Computed values

(100) facet of LiF, reaction Li* + F* + H(Me2amd)(g) → Li vacancy + Li(Me2amd)(g) + HF(g) (Me2amd = N,N'-dimethylacetamidinate) at a top Li atom (originally bonded to 5 F), in-plane supercell area: 1.18 nm2 / r2SCAN+rVV10 (remark: this method missed its lab check on which materials etch) / overall reaction energy per removed atom 4.60 eV
(10-14) facet of NiCl₂, reaction Ni* + 2 Cl* + Hhfac(g) → Ni vacancy + NiCl(hfac)(g) + HCl(g) at a top Ni atom (originally bonded to 5 Cl), in-plane supercell area: 1.44 nm2 / RPBE//r2SCAN+rVV10 (remark: r2SCAN+rVV10 missed its lab check on which materials etch) / overall reaction energy per removed atom 1.42 eV
amorphous AlF₃ (a-AlF₃), reaction Al* + 3 F* + 2 Hacac(g) → Al vacancy + AlF(acac)2(g) + 2 HF(g) at a top Al atom (originally bonded to 5 F), in-plane supercell area: 1.39 nm2 / HSE06-D3(BJ)//r2SCAN+rVV10 (remark: r2SCAN+rVV10 missed its lab check on which materials etch; one site of one small amorphous model) / overall reaction energy per removed atom 2.83 eV
crystalline Ru (P63/mmc), etch reaction Ru(s) + 2 HCl(g) + 3 CO(g) → RuCl2(CO)3(g) + H2(g) / RPBE//r2SCAN+rVV10 (remark: only r2SCAN+rVV10 has a lab check's verdict) / overall reaction energy per removed atom -2.06 eV
HfF₄ (bulk) (C2/c), etch reaction HfF4(s) + 4 HNMe2(g) → Hf(NMe2)4(g) + 4 HF(g) / rev-vdW-DF2//r2SCAN+rVV10 (remark: only r2SCAN+rVV10 has a lab check's verdict) / overall reaction energy per removed atom 6.54 eV
InF3(01-12), reaction In* + 3 F* + pyridine(g) → In vacancy + InF3(py)(g) (py = pyridine) at a top In atom (originally bonded to 6 F), 1.17 nm² cell / HSE06-D3(BJ)//r2SCAN+rVV10 (remark: not checked against measurements) / overall reaction energy per removed atom 3.25 eV
β-ZrF₄(100) + 1 ZrF₄ unit, reaction Zr* + 4 F* + HCl(g) → ZrF3Cl(g) + HF(g) at the added Zr atom (originally bonded to 6 F), in-plane supercell area: 1.54 nm2 / r2SCAN+rVV10 (remark: this method missed its lab check on which materials etch) / overall reaction energy per removed atom 2.23 eV
HfF₄ (bulk) (C2/c), etch reaction HfF4(s) + 2 HBr(g) → HfF2Br2(g) + 2 HF(g) / rev-vdW-DF2//r2SCAN+rVV10 (remark: only r2SCAN+rVV10 has a lab check's verdict) / overall reaction energy per removed atom 2.42 eV